Computed values

compound & case & functional & remark & base-10 logarithm of the per-site rate (s⁻¹, per free site) of barrier crossing from the gas at 1 Torr and 400 °C & base-10 logarithm of the per-site rate (s⁻¹, per free site) of barrier crossing from the gas at 1 Torr and 600 °C & base-10 logarithm of the per-site rate (s⁻¹, per free site) of barrier crossing from the gas at 1 Torr and 800 °C & base-10 logarithm of the per-site rate (s⁻¹, per free site) of barrier crossing from the gas at 1 Torr and 1000 °C & log10 k$_{ads}$→TS (k in s⁻¹) at 400 °C & log10 k$_{ads}$→TS (k in s⁻¹) at 600 °C \\
\hline
Si(001)-(2×1):H at an in-plane strain of +1.5% & reaction Si2H6(g) + H* → SiH3* + SiH4(g) (exchange with a surface group; the molecule's Si atom gives one of its own H atoms to the leaving group, and takes the surface's) at a surface Si atom, 2.44 nm² surface cell & transition-state theory on rev-vdW-DF2//r2SCAN+rVV10 & not checked against measurements & -8.6 & -6.0 & -4.4 & -3.2 & -0.5 & 2.5 \\